First-principles data

Task: estimate the DFT-r2SCAN result for the (10-10) trigonal Pb4AuPt3 surface (P-3m1).
Answer: electron work function 3.98 eV

Task: estimate the DFT-r2SCAN result for the (1 0 1) triclinic Pd7CdBrF15 surface (P1) (remark: may be polar).
Answer: surface energy γ 0.59 J/m²